Simulation summary

monoclinic gallia, N$_{\mathrm{i}}$ by r2SCAN (remark: the spin is unsure; a lower state may be missing) -> m$_{loc}$(N), q = +1, PAW-sphere projection 0.74 Bohr magnetons, m$_{loc}$(N), q = 0, PAW-sphere projection 0.47 Bohr magnetons
tetragonal zirconium oxide, N$_{\mathrm{O}}$ by r2SCAN (remark: this charge state isn't settled) -> m$_{loc}$(N), q = +4, PAW-sphere projection 0.43 Bohr magnetons, m$_{loc}$(N), q = +2, PAW-sphere projection 0.54 Bohr magnetons
cubic Cu$_2$O (dicopper oxide) (space group Pn-3m), N$_{\mathrm{i}}$ by r2SCAN (remark: the spin is unsure; a lower state may be missing; this charge state isn't settled) -> m$_{loc}$(N), q = +1, PAW-sphere projection 0.55 Bohr magnetons, m$_{loc}$(N), q = 0, PAW-sphere projection 0.25 Bohr magnetons, m$_{loc}$(N), q = -2, PAW-sphere projection 0.24 Bohr magnetons